Crystal & Symmetry & Method & V/N [A^3/atom] \\
\hline
K₃Ce₂ZrS₆ & C2/m & r2SCAN+rVV10 & 26.1 \\